Simulation summary

Within ωB97X-D3(BJ), the gas-phase abstraction MoH2(EtCp)2 + OH → MoH2(cyclo[C(CHCH3)CHCHCHCH])(EtCp) + H2O is found to have a length of the first reactant's carbon–hydrogen bond undergoing reaction of 1.10 Å, a Mayer bond order of the reacting C-H bond in the first reactant of 0.94, a first reactant's Hirshfeld charge on molybdenum of 0.35 e and a first-reactant Hirshfeld net charge on the reacting C of -0.07 e.
Within ωB97X-D3(BJ), the gas-phase abstraction Cu(Me-amd) + CH3 → Cu(CH3NC(CH2)NCH3) + CH4 (Me-amd: N,N'-dimethylacetamidinate) is found to have a length of the first reactant's carbon–hydrogen bond undergoing reaction of 1.10 Å, a Mayer bond order of the reacting C-H bond in the first reactant of 0.94, a first reactant's Hirshfeld charge on copper of 0.38 e and a first-reactant Hirshfeld net charge on the reacting C of -0.11 e.
the gas-phase reaction Ir(acac) + CH4 → IrH(acac)(CH3) (acac: acetylacetonate) was studied in ωB97X-D3(BJ), where its C···H distance for the cleaved bond in the product equals 2.46 Å, its Mayer bond order of the broken C-H bond in the product equals 0.00, its new Ir–C bond length in the product equals 1.90 Å, its Mayer bond index for the Ir-C bond formed in the product equals 1.26, its new Ir–H bond length in the product equals 1.57 Å and its Mayer bond index for the Ir-H bond formed in the product equals 0.96.
Within ωB97X-D3(BJ), the transition state of the gas-phase abstraction Ni(EtCp)2 + F → Ni(cyclo[C(CHCH3)CHCHCHCH])(EtCp) + HF (doublet path) is found to have a length of the breaking C–H bond of 1.22 Å, a C-H Mayer bond order (breaking bond) of 0.67, a forming F–H bond length of 1.39 Å and a MBO(F···H) for the bond being formed of 0.28.
Within ωB97X-D3(BJ), the transition state of the gas-phase abstraction Ru(cymene)(tmm) + CH3 → Ru(cyclo[C(CH(CH2)(CH3))CHCHC(CH3)CHCH])(tmm) + CH4 (doublet path; cymene: p-cymene, tmm: trimethylenemethane) is found to have a length of the breaking C–H bond of 1.32 Å, a C-H Mayer bond order (breaking bond) of 0.53, a forming C–H bond length of 1.37 Å and a MBO(C···H) for the bond being formed of 0.54.
Within ωB97X-D3(BJ), the gas-phase abstraction Rh(MeCp)(chd) + Cl → Rh(cyclo[C(CH2)CHCHCHCH])(chd) + HCl (chd: 1,3-cyclohexadiene) is found to have a length of the first reactant's carbon–hydrogen bond undergoing reaction of 1.10 Å, a Mayer bond order of the reacting C-H bond in the first reactant of 0.96, a first reactant's Hirshfeld charge on rhodium of 0.33 e and a first-reactant Hirshfeld net charge on the reacting C of -0.11 e.